First-principles data

| compound | system | functional | remark | theoretical intrinsic coercivity from the steepest slope of the polarization-reversal path, forward [MV/cm] | intrinsic coercive field from the maximum slope of the switching path, backward [MV/cm] |
|---|---|---|---|---|---|
| polar orthorhombic (Pca21) HfO2 with Sc on 6.25% of the cation sites and compensating vacancies on 1.56% of the O sites | (111) film at -2% biaxial strain, one quasi-random Hf30Sc2O63 cell, uniform polarization reversal through the tetragonal structure | LDA | the same calculation in r2SCAN+rVV10 missed its lab check; the tetragonal structure is no minimum here, so the path may pass by others; real films switch at far lower fields | 13.6 | 12.0 |